fluorite-type PrH2 by BEEF-vdW, with its ensemble's spread → heat of formation -0.57 eV/atom [measured: formation enthalpy = -47.4 kcal/mol, or -0.685 eV/atom (298 K)]
yellow-phase CsSnI3 (space group #62) by MS2 → heat of formation -1.00 eV/atom
B4 Y1 (space group #127) by MACE-MPA-0 (a learned potential that was trained on PBE), at its own relaxed structure and not DFT's → heat of formation -0.60 eV/atom [measured: formation enthalpy = -261.7 kJ/mol (UB4 type, 298 K, reaction calorimetry with Pt)]
Al1 In1 P2 (space group #122) by revPBE+D3 → heat of formation -0.34 eV/atom